Computed values

the rubidium iridium oxide Rb5IrO6 (C2/m) was studied in HSE06 hybrid DFT, where its calculated electronic band gap equals 0.98 eV.

IrPt2Al3 intermetallic (P4/mmm) was studied in r2SCAN meta-GGA, where its calculated electronic band gap equals 0.00 eV.